Calculations on the recoil ejection of H from the surface of initially bare amorphous HfO2, then modified (added HF: 10.0 per nm²) (kick along the outward normal to the H atom, which has 1 H-F bond to the surface and lies 2.12 Å below the highest atom, 1.19 nm² cell at 0 K, one trajectory after a recoil of 7.709 eV) with r²SCAN molecular dynamics (remark: a learned potential made the glass) yield a largest force drawing H back toward the surface of 5.08 eV/Å, a height of the H atom above its initial position when the force peaks of 1.33 angstrom, a θ<sub>exit</sub> (from the surface normal, as the H comes clear) of 68 °, a tangential kinetic energy of the hydrogen atom as it breaks free of the surface of 1.14 eV, a substrate kinetic energy as the hydrogen atom escapes from the surface of 0.45 eV and a maximum atomic displacement in the slab as the H atom clears the surface of 0.27 angstrom.